Within RPBE//rev-vdW-DF2, the surface reaction HF_ad → F_ad + H_ad on Mo(110) in the presence of 10.7 preadsorbed O per nm² (1.12 nm² cell) (remark: the layer rearranges into a lower form than its reference; the layer has a lower arrangement that the search missed) is found to have a reverse activation barrier from the separately adsorbed products of 1.81 eV.
the reaction HCOOH* → HCOO* + H* on Rh(111) precovered with 1.9 (Cp) per nm² (1.57 nm² cell) was studied in r²SCAN+rVV10//rev-vdW-DF2 (remark: the same calculation in rev-vdW-DF2 missed its lab check on clean surfaces' barriers; the slab's lower magnetic state isn't used), where its reverse activation barrier from the separately adsorbed products equals 1.17 eV.